First-principles data

compound  space group  case  theory  remark  result
BC adsorbed on the (110) facet of Al3Ta with Al as the terminating layer  -  -  rev-vdW-DF2  -  shortest B–Al bond length between adsorbate and surface 2.10 Å; shortest B–Ta bond length between adsorbate and surface 2.39 Å; shortest C–Al bond length between adsorbate and surface 1.96 Å; shortest C–Ta bond length between adsorbate and surface 2.48 Å; d(B–C) in the adsorbate 1.46 Å
amorphous In-Ga-Zn oxide (In:Ga:Zn = 3:1:1)  -  O atom (bonded to 3 In and 1 Ga; 2.87 Å from the defect) at an O vacancy (charge +2; the missing O was bonded to 4 In; nearest metals In at 2.4 Å, Ga at 2.4 Å, In at 2.6 Å, In at 2.7 Å and In at 2.7 Å)  HSE06 on r²SCAN geometries  such values missed their lab check; a learned potential made the glass; the structure isn't a minimum in HSE06  ¹⁷O C_Q -2.06 MHz
Si(111) with one H on every top Si atom after H→Br exchange of 2.6 per nm²  -  cell area 1.15 nm²  RPBE//r²SCAN+rVV10  r2SCAN+rVV10 missed its lab check on level shifts  vacuum-level shift ΔE_vac from the unmodified surface, with the slab-interior potential as reference 0.47 eV
a single Cu adatom at an A step (with a square microfacet), with Mg in every second site of its edge, of Cu(111)  -  -  PBEsol  the adatom is metastable, as it's lower once it enters or rearranges the surface; the added element's arrangement is assumed  energy at the lower step edge relative to the terrace -0.592 eV
orthorhombic Pca2_1 Hf0.5Zr0.5O2 with Gd and Sc on 6.25% and 6.25% of the cation sites and compensating V_O on 3.12% of the O sites  -  zero pressure, one Hf14Zr14Gd2Sc2O62 SQS  LDA  the polar phase is strongly distorted  average clamped static dielectric constant 27.6; static relative permittivity ε_r along the long axis a at constant strain 21.4; ε_b at fixed strain (static) 27.4; static dielectric constant along the polar c axis at fixed strain 34.1
MoSi2  I4/mmm  Mn on Mo's site  RPBE + defect scattering theory  not checked against measurements; only the initial slope, as a whole at.% may add far less; it's magnetic in only some functionals  direction-averaged residual resistivity per atomic percent in the dilute limit 33.5 μΩ cm per at.%
amorphous In-Zn oxide (In:Zn = 1:3)  -  O atom (bonded to 4 Zn at 1.90 to 2.05 Å), defect-free, quenched sample 4  LAK on r²SCAN geometries  such values missed their lab check; a learned potential made the glass  ¹⁷O C_Q 1.63 MHz
gas-phase dissociative electron attachment e⁻ + SiMe2F(NHSiMe3) → SiMeF(NHSiMe3) + CH3⁻  -  -  B2GP-PLYP-D3(BJ)//ωB97X-D3(BJ)  not checked against measurements  reaction threshold energy from thermochemistry at 0 K 4.03 eV
one H sitting in an O vacancy of amorphous In-Ga oxide having In:Ga = 1:1  -  defect charge -1, H bridging Ga and In at 1.69 and 2.03 Å respectively, H to nearest O 2.53 Å  r2SCAN  a learned potential made the glass; this method's wavenumbers just missed their lab check  ω_max of H (harmonic) 1584 cm⁻¹; Q_B(H) -0.49 e
CuAl2  I4/mcm  freestanding 1.48-nm-diameter nanowire oriented along the [110] direction, modeled as a periodic Al68Cu34 cell of 102 atoms  r2SCAN  this method missed its lab check on elements' work functions  Φ 4.30 eV
gaseous CrI3  -  name: chromium triiodide  ωB97M-V without VV10//ωB97X-D3(BJ)  -  dipole moment 0.02 D
Ti substituting for Si at the (131) twin boundary in C54 TiSi2  -  one antisite atom per 0.73 nm², with a the shortest axis and c the longest  r2SCAN  not checked against measurements  lowest segregation energy, referenced to a substitutional site in bulk TiSi2 (negative values favour segregation) -0.99 eV
the coincidence interface of Cu(111) with β-Si3N4(0001)  -  matched at 9:1 surface cells, rotated by 0°, Si3N4 strained by -0.3% and -0.3%  PBEsol  not checked against measurements; an idealized interface  work of separation for cohesive failure in the Cu, leaving its interfacial layer bonded to the other side 2.78 J m⁻²
amorphous SiO2 with one OH group to six Si (modelled as Si36O75H6)  -  reaction Si-O + NH3 → Si-NH2 + H-O of one molecule with one Si-O bond, at one 1.62 Å bond picked as typical, with the attacked Si bonded to 4 O, and the leaving O to 2 Si at an angle of 137° to the bond, with the molecule beside it, before it reacts  r²SCAN+rVV10  the glass is a bond-switching model  Bader atomic charge Q of the attacked silicon centre 3.27 e; Bader charge on the leaving O atom -1.63 e; partial charge (Bader) on the molecule's N -1.21 e; QTAIM charge of the transferred H atom 0.44 e
amorphous InGaZnO4 of low density (4.75 g/cm³)  -  In atom (neighbours O at 2.07, 2.09, 2.12, 2.17 and 2.28 Å; nearest metal Zn at 3.08 Å; 7.76 Å from the defect) at an O vacancy (charge +1; the missing O was bonded to 2 In, 1 Ga and 1 Zn; nearest metals Ga at 1.9 Å, Zn at 2.4 Å, In at 2.7 Å, In at 2.8 Å and Zn at 3.4 Å)  HSE06 on r²SCAN geometries  a learned potential made the glass; this form is never the stable one in HSE06  s contribution to the local spin moment in the PAW sphere 0.002 electrons; atomic p spin population (PAW sphere) 0.000 electrons; spin-up minus spin-down d occupation in the atom's PAW sphere 0.000 electrons
gas-phase dissociative ionization e⁻ + Pt(CO)2(CNMe) → Pt(CO)2⁺ + CNMe + 2 e⁻  -  CNMe: methyl isocyanide  r²SCAN-D4//ωB97X-D3(BJ)  not checked against measurements  reaction threshold energy from thermochemistry at 0 K 10.71 eV